First-principles data

Formula & Space group & Method & Result \\
\hline
Rb3Cr(O2)4 & I-42m & r²SCAN & electron DOS mass mde 9.2 mₑ; conduction-band effective DOS at 300 K 7e+20 cm⁻³; splitting between the lowest CB and the next like-spin CB 0.00 eV; ΔE from CBM to opposite-spin CBM 0.03 eV; hole effective mass mp* 7.8 mₑ; density of states effective mass of holes 11 mₑ \\
monoclinic Ag₅Fe₂F₁₂ (silver iron fluoride) & #12 & r2SCAN+U & electron DOS mass mde 7.2 mₑ; conduction-band effective DOS at 300 K 4.8e+20 cm⁻³; splitting between the lowest CB and the next like-spin CB 0.35 eV; hole effective mass mp* 6.7 mₑ; density of states effective mass of holes 6.7 mₑ; VB effective density of states at 300 K 4.4e+20 cm⁻³ \\
tetragonal Sr₂TaMoO₆ (strontium tantalum molybdenum oxide) & #87 & r2SCAN+U & electron DOS mass mde 1.6 mₑ; conduction-band effective DOS at 300 K 5.1e+19 cm⁻³; splitting between the lowest CB and the next like-spin CB 0.50 eV; hole effective mass mp* 3.3 mₑ; density of states effective mass of holes 5.6 mₑ; VB effective density of states at 300 K 3.3e+20 cm⁻³ \\
tetragonal Hg₂BrCl & #107 & r2SCAN+rVV10 & electron DOS mass mde 0.92 mₑ; conduction-band effective DOS at 300 K 2.2e+19 cm⁻³; energy difference between the first and second conduction bands 4.03 eV; hole effective mass mp* 1.0 mₑ; density of states effective mass of holes 3.9 mₑ; VB effective density of states at 300 K 1.9e+20 cm⁻³ \\
monoclinic C₁₅H₁₄FNO₄ & #7 & r2SCAN+rVV10 & electron DOS mass mde 5.7 mₑ; conduction-band effective DOS at 300 K 3.4e+20 cm⁻³; energy difference between the first and second conduction bands 0.02 eV; hole effective mass mp* 11 mₑ; density of states effective mass of holes 9.3 mₑ; VB effective density of states at 300 K 7.1e+20 cm⁻³ \\
monoclinic Na₂MnAsO₇C & #11 & r2SCAN+U & electron DOS mass mde 3.0 mₑ; conduction-band effective DOS at 300 K 1.3e+20 cm⁻³; splitting between the lowest CB and the next like-spin CB 0.28 eV; ΔE from CBM to opposite-spin CBM 2.31 eV; hole effective mass mp* 4.9 mₑ; density of states effective mass of holes 6.9 mₑ \\
orthorhombic LiHgZn₂F₈ (lithium mercury zinc fluoride) & #65 & r²SCAN & electron DOS mass mde 24 mₑ; conduction-band effective DOS at 300 K 2.9e+21 cm⁻³; splitting between the lowest CB and the next like-spin CB 3.55 eV; hole effective mass mp* 3.0 mₑ; density of states effective mass of holes 12 mₑ; VB effective density of states at 300 K 1e+21 cm⁻³ \\
monoclinic C₂H₇ClN₄S & #14 & r2SCAN+rVV10 & electron DOS mass mde 5.4 mₑ; conduction-band effective DOS at 300 K 3.2e+20 cm⁻³; energy difference between the first and second conduction bands 0.00 eV; hole effective mass mp* 4.6 mₑ; density of states effective mass of holes 6.2 mₑ; VB effective density of states at 300 K 3.9e+20 cm⁻³ \\
monoclinic LaRbSiSe₄ & #4 & r2SCAN+rVV10 & electron DOS mass mde 2.2 mₑ; conduction-band effective DOS at 300 K 8.4e+19 cm⁻³; energy difference between the first and second conduction bands 0.28 eV; hole effective mass mp* 0.73 mₑ; density of states effective mass of holes 2.0 mₑ; VB effective density of states at 300 K 7.2e+19 cm⁻³ \\
tetragonal KBaBiO₄ (potassium barium bismuth oxide) & #107 & r²SCAN & electron DOS mass mde 0.71 mₑ; conduction-band effective DOS at 300 K 1.5e+19 cm⁻³; energy difference between the first and second conduction bands 4.05 eV; hole effective mass mp* 4.1 mₑ; density of states effective mass of holes 8.1 mₑ; VB effective density of states at 300 K 5.8e+20 cm⁻³ \\
monoclinic RuHF₅ & #15 & r2SCAN+rVV10 & electron DOS mass mde 22 mₑ; conduction-band effective DOS at 300 K 2.6e+21 cm⁻³; splitting between the lowest CB and the next like-spin CB 0.00 eV; hole effective mass mp* 7.1 mₑ; density of states effective mass of holes 16 mₑ; VB effective density of states at 300 K 1.5e+21 cm⁻³ \\
triclinic PdS₆I₂ & #2 & r2SCAN+rVV10 & electron DOS mass mde 1.8 mₑ; conduction-band effective DOS at 300 K 6e+19 cm⁻³; energy difference between the first and second conduction bands 1.20 eV; hole effective mass mp* 1.3 mₑ; density of states effective mass of holes 3.8 mₑ; VB effective density of states at 300 K 1.8e+20 cm⁻³ \\
monoclinic LiCuMg₂O₄ (lithium copper magnesium oxide) & #15 & r²SCAN & electron DOS mass mde 1.3 mₑ; conduction-band effective DOS at 300 K 3.5e+19 cm⁻³; energy difference between the first and second conduction bands 0.59 eV; hole effective mass mp* 3.1 mₑ; density of states effective mass of holes 7.1 mₑ; VB effective density of states at 300 K 4.7e+20 cm⁻³ \\
monoclinic K₂MgSn₂S₆ (potassium magnesium tin sulfide) & #12 & r2SCAN+rVV10 & electron DOS mass mde 1.6 mₑ; conduction-band effective DOS at 300 K 4.9e+19 cm⁻³; energy difference between the first and second conduction bands 0.49 eV; hole effective mass mp* 0.83 mₑ; density of states effective mass of holes 6.4 mₑ; VB effective density of states at 300 K 4e+20 cm⁻³ \\
rhombohedral Na₄PrPu₃S₈ (sodium praseodymium plutonium sulfide) & #166 & r²SCAN & electron DOS mass mde 15 mₑ; conduction-band effective DOS at 300 K 1.5e+21 cm⁻³; splitting between the lowest CB and the next like-spin CB 0.00 eV; ΔE from CBM to opposite-spin CBM 0.78 eV; hole effective mass mp* 45 mₑ; density of states effective mass of holes 17 mₑ \\
monoclinic Na₂BaPuBr₈ (sodium barium plutonium bromide) & #10 & r2SCAN+rVV10 & electron DOS mass mde 9.1 mₑ; conduction-band effective DOS at 300 K 6.9e+20 cm⁻³; splitting between the lowest CB and the next like-spin CB 0.19 eV; ΔE from CBM to opposite-spin CBM 1.16 eV; hole effective mass mp* 1.5 mₑ; density of states effective mass of holes 3.4 mₑ \\
Mg30NiMnO32 & P4/mmm & r2SCAN+U & electron DOS mass mde 14 mₑ; conduction-band effective DOS at 300 K 1.3e+21 cm⁻³; splitting between the lowest CB and the next like-spin CB 0.01 eV; ΔE from CBM to opposite-spin CBM 0.77 eV; hole effective mass mp* 22 mₑ; density of states effective mass of holes 10 mₑ \\
rhombohedral BiCmTe₃ & #160 & r2SCAN+rVV10 & electron DOS mass mde 0.89 mₑ; conduction-band effective DOS at 300 K 2.1e+19 cm⁻³; splitting between the lowest CB and the next like-spin CB 0.22 eV; ΔE from CBM to opposite-spin CBM 0.03 eV; hole effective mass mp* 0.68 mₑ; density of states effective mass of holes 1.5 mₑ \\
triclinic CuC₁₀N₂H₈Cl₄ & #2 & r2SCAN+rVV10 & electron DOS mass mde 19 mₑ; conduction-band effective DOS at 300 K 2.1e+21 cm⁻³; splitting between the lowest CB and the next like-spin CB 1.24 eV; hole effective mass mp* 40 mₑ; density of states effective mass of holes 12 mₑ; VB effective density of states at 300 K 1.1e+21 cm⁻³ \\
Sr6Te5Se & C2/m & r2SCAN+rVV10 & electron DOS mass mde 0.93 mₑ; conduction-band effective DOS at 300 K 2.2e+19 cm⁻³; energy difference between the first and second conduction bands 0.46 eV; hole effective mass mp* 0.70 mₑ; density of states effective mass of holes 1.2 mₑ; VB effective density of states at 300 K 3.3e+19 cm⁻³ \\
rhombohedral MgZnO₂ (magnesium zinc oxide) & #166 & r²SCAN & electron DOS mass mde 0.51 mₑ; conduction-band effective DOS at 300 K 9e+18 cm⁻³; hole effective mass mp* 2.2 mₑ; density of states effective mass of holes 4.2 mₑ; VB effective density of states at 300 K 2.2e+20 cm⁻³; splitting of the top two valence bands 0.00 eV \\
double perovskite RuCoY₂O₆ & - & r2SCAN+U & electron DOS mass mde 4.7 mₑ; conduction-band effective DOS at 300 K 2.6e+20 cm⁻³; splitting between the lowest CB and the next like-spin CB 0.04 eV; hole effective mass mp* 4.6 mₑ; density of states effective mass of holes 9.9 mₑ; VB effective density of states at 300 K 7.9e+20 cm⁻³ \\
Li4ReO5 & P-1 & r²SCAN & electron DOS mass mde 2.7 mₑ; conduction-band effective DOS at 300 K 1.1e+20 cm⁻³; splitting between the lowest CB and the next like-spin CB 0.14 eV; ΔE from CBM to opposite-spin CBM 0.34 eV; hole effective mass mp* 13 mₑ; density of states effective mass of holes 8.9 mₑ \\
triclinic RbH₂I₃O₉ & #1 & r²SCAN & electron DOS mass mde 5.9 mₑ; conduction-band effective DOS at 300 K 3.6e+20 cm⁻³; energy difference between the first and second conduction bands 0.12 eV; hole effective mass mp* 4.2 mₑ; density of states effective mass of holes 6.7 mₑ; VB effective density of states at 300 K 4.4e+20 cm⁻³ \\